{"formula": "Si2CN4", "sg": "Aea2", "case": "W on C's site", "xc": "HSE", "nearest-neighbour W–N distance, charge state -1 [angstrom]": 1.76, "tungsten displacement from the lattice site in the -1 charge state [angstrom]": 1.23, "nearest-neighbour W–N distance, charge state -2 [angstrom]": 1.76, "tungsten displacement from the lattice site in the -2 charge state [angstrom]": 1.27, "nearest-neighbour W–N distance, charge state -3 [angstrom]": 1.77, "tungsten displacement from the lattice site in the -3 charge state [angstrom]": 1.24}